Calculated properties

[r²SCAN] KGaSnSeS₃ in P1: effective mass of electrons = 0.47 m_e
[r²SCAN] Sc₂GaAl₂N₅ in R-3m: effective mass of electrons = 0.43 m_e
[HSE06] Ba3MoO6 in C2/m: effective mass of electrons = 0.80 m_e
[r²SCAN+D3(BJ)] Sn₃Pt₂S₈Se₂ in P3m1: effective mass of electrons = 0.48 m_e
[HSE06] CuInSiTe₃Se in P1 (remark: doubtful): effective mass of electrons = 0.29 m_e
[r²SCAN] Ag2Ga2GeO6 in C2/m: effective mass of electrons = 0.40 m_e
[HSE06] MgTa₂O₆ in Amm2 (remark: doubtful): effective mass of electrons = 1.49 m_e
[PBEsol] GaAl₂N₃ in I-4m2, (001) biaxial strain, ε = -3% (remark: doubtful): effective mass of electrons = 0.38 m_e
[GLLB-SC] BeMg₃SeTe₃ in P3m1: effective mass of electrons = 0.23 m_e
[HSE06] Sn₂HfSiO₈ in Imm2: effective mass of electrons = 0.31 m_e
[SCAN] AgCuAl₂Te₄ in I-42m: effective mass of electrons = 0.12 m_e
[AM05] BaMgO₂ in P4/nmm: effective mass of electrons = 0.52 m_e
[LDA] KRbCdSnCl₆ in R3: effective mass of electrons = 0.43 m_e
[r²SCAN] NaLa2InTe4 in P2/m (remark: doubtful): effective mass of electrons = 0.59 m_e
[r²SCAN] LuAuSSe in R-3m: effective mass of electrons = 0.26 m_e
[PBEsol] LiAg₃TiSeS₃ in R3m (remark: doubtful): effective mass of electrons = 1.64 m_e
[PBEsol] SrZrO₂S in P4mm: effective mass of electrons = 0.50 m_e
[r²SCAN] Ca₂S₃O₃ in C2: effective mass of electrons = 0.65 m_e
[r²SCAN+D3(BJ)] NaVOCl₄ in C2 (remark: doubtful): effective mass of electrons = 2.93 m_e
[r²SCAN+SOC] K₂AgF₃ in Immm: effective mass of electrons = 0.59 m_e
[r²SCAN+rVV10] ScAgSnS₃ in Cmc2₁: effective mass of electrons = 0.48 m_e
[vdW-DF-C09] KLiCdO2 in C2/m: effective mass of electrons = 0.37 m_e
[HSE06+D3(BJ)] Bi₄SeS₃Te₂ in Pm: effective mass of electrons = 0.16 m_e
[MVS] Na₄BaSb₂ in R-3m: effective mass of electrons = 0.43 m_e
[HSE06] RuSbAs in Pmn2₁: effective mass of electrons = 0.59 m_e
[optB88-vdW] Li₂TlAsI₆ in R-3: effective mass of electrons = 0.56 m_e
[HISS] CuAu-ordered AgInSe2 in P-4m2: effective mass of electrons = 0.12 m_e
[HSE06] Ca₂P₂O₇ in C2/m: effective mass of electrons = 0.51 m_e
[TASK] BeCdSnSiP4 in I-4: effective mass of electrons = 0.30 m_e
[r²SCAN] SnHgS2 in R-3m (remark: doubtful: the gap is so narrow that the bands may be inverted): effective mass of electrons = 0.27 m_e
[PBEsol] Be₃CdZn₂Se₆ in P3m1: effective mass of electrons = 0.17 m_e
[mBEEF] Mg₂Zn₃S₄Te in R3m: effective mass of electrons = 0.23 m_e